Simulation summary

Calculations on AgAlAu5Sn (space group No. 160) with PET-OMat-S (machine-learned potential) yield a formation enthalpy of -0.10 eV atom⁻¹.
With r²SCAN, we obtain for ordered Ba0.5Ca0.5TiO3 (space group No. 123) a formation enthalpy of -3.43 eV atom⁻¹.
Calculations on Fe3Ni3Pt2 (space group No. 99) with rSCAN (remark: doubtful: it includes the strain energy of another functional's geometry) yield a formation enthalpy of -0.19 eV atom⁻¹.
Calculations on Ba2TaTiO6 (space group Fm-3m) with MACE-MPA-0 (machine-learned potential) yield a formation enthalpy of -3.17 eV atom⁻¹.
Calculations on OsPTi (space group No. 189) with AM05 (remark: doubtful: it includes the strain energy of another functional's geometry) yield a formation enthalpy of -0.92 eV atom⁻¹.
With r²SCAN, we obtain for CGeSi4 (space group P3m1) a formation enthalpy of 0.35 eV atom⁻¹.
With PET-OMat-S (machine-learned potential), we obtain for Ti3V3GeSi2 (space group P-62m) a formation enthalpy of -0.55 eV atom⁻¹.
Calculations on O4SiTi (space group No. 216) with PBE yield a formation enthalpy of -2.91 eV atom⁻¹.
With PBE, we obtain for ordered Ga0.5Al0.5As0.5Sb0.5 (space group No. 156) a formation enthalpy of -0.27 eV atom⁻¹.
Calculations on ordered Hf0.2Zr0.8N (space group No. 87) with WC (remark: doubtful: it includes the strain energy of another functional's geometry) yield a formation enthalpy of -1.95 eV atom⁻¹.
Calculations on AlCr2CuSe6 (space group No. 146) with PBEsol yield a formation enthalpy of -0.45 eV atom⁻¹.
With LAK, we obtain for HfMoSi4Ti2 (space group No. 47) (remark: doubtful: it includes the strain energy of another functional's geometry) a formation enthalpy of -0.28 eV atom⁻¹.
With SevenNet-0 (machine-learned potential), we obtain for BaO4S (space group No. 63) a formation enthalpy of -2.27 eV atom⁻¹. In experiments on BaO4S (Pnma), the formation enthalpy is -1464.4 kJ/mol (298 K).
Calculations on ordered Mg0.25Cd0.25Zn0.5Te (space group No. 115) with r²SCAN yield a formation enthalpy of -0.67 eV atom⁻¹.
Calculations on KBi2 (space group Fd-3m) with PBE yield a formation enthalpy of -0.30 eV atom⁻¹.
With PET-OMat-S (machine-learned potential), we obtain for Zn2Si2Se3Te3 (space group Cm) (remark: doubtful: it includes the strain energy of another functional's geometry) a formation enthalpy of -0.15 eV atom⁻¹.